According to anisotropic Eliashberg theory in r2SCAN, cubic perovskite CaH₃Pd has a Tc within anisotropic Migdal-Eliashberg theory at the r2SCAN level of 0.0 K. At the HSE06, on the structure from r2SCAN, of the electrons alone, at long wavelengths level, monoclinic K₂O₁₃Ti₆ (space group C2/m, #12) shows a refractive index n (HSE06) of 1.920 and an optical birefringence from the HSE06 hybrid functional of 0.342. According to r2SCAN+rVV10, trigonal Al₂Ge₂La (space group P3̄m1, #164) has a signed spin polarisation of the current (majority +, minority −) of 0.0 %, a root mean square Fermi velocity of 7.00 10⁵ m/s, a minimum plasma energy ħω_p over all directions of 2.00 eV, a resistivity–MFP product of 18.1 10⁻¹⁶ Ω m², a ρ × λ (best axis) of 13.3 10⁻¹⁶ Ω m² and a ρ0λ along the worst transport axis of 67.6 10⁻¹⁶ Ω m². At the r2SCAN+rVV10 level, monoclinic Br₃Rb (space group C2/m, #12) shows a theoretical density of 3.77 g/cm3 and an atomization energy per atom of 2.32 eV per atom. At the PBEsol level, UHf3C4 (space group I4/mmm) shows a ρel-ph (T = 300 K, lowest-resistivity direction) of 12.66 uOhm cm, a resistivity anisotropy ρ_max/ρ_min of 2.38, a Ziman resistivity ρe-ph at T = 77 K of 1.20 uOhm cm, a temperature coefficient of resistivity (TCR) due to electron-phonon scattering at 300 K of 0.483 % per K, a Drude relaxation time at 300 K of 21.2 fs and a Drude plasma frequency ωp from PBEsol of 3.84 eV. At the r2SCAN+rVV10, from the optical spectrum level, rhombohedral Cd₂NbS₂ (space group R3m, #160) shows a plasma frequency ωp of the free electrons of 5.02 eV. According to r2SCAN, hexagonal CuLaSn (space group P6₃/mmc, #194) has a magnetic moment of 0.00 μB/atom. At the r2SCAN, from the Fermi surface level, Tc5Si3 (space group I4/mcm) shows an average unscreened plasma frequency of 2.92 eV. At the r2SCAN+rVV10, for the best-conducting or the mean polarisation level, tetragonal Ca₂IrN₂Ni (space group I4/mmm, #139) shows an Epl of the lowest plasmon mode (best-conducting or average polarization) of 11.72 eV. At the r2SCAN level, LiCuAl2Si (space group P3m1) shows a formation energy from the elements of 0.01 eV per atom. At the optB86b-vdW level, orthorhombic PRhTa (space group Pnma, #62) shows a magnetic moment of 0.00 μB/atom. At the PBEsol, Reuss's bound at 300 K level, tetragonal Hf₂LiN₄Sc (space group I4̄m2, #119) shows a PBEsol Reuss bulk modulus KR at 300 K of 203 GPa. At the r2SCAN level, Li3NiH3 (space group P4/mmm) (remark: the magnetic order is undecided) shows a magnetic moment of 0.00 μB/atom. According to r2SCAN, tetragonal B₂Ru₂Y (space group I4/mmm, #139) has a volume per atom of 14.7 Å³/atom. In the lab, O5Ta2 (orthorhombic) shows a density of 8.02 g/cm³ (theoretical density). In the lab, O5Ta2 (phase not stated) shows a cohesive energy of 7.16 eV per atom (atomization enthalpy at 298 K, from measured heats, thermochemical cycle). According to r2SCAN+rVV10, orthorhombic O₅Ta₂ (space group Cmmm, #65) has a theoretical density of 7.64 g/cm3, an energy above the lowest-energy combination of other phases of 35 meV/atom and an atomization energy per atom of 7.51 eV per atom. According to r2SCAN, BeTe (space group F-43m) has a formation energy from the elements of -0.47 eV per atom.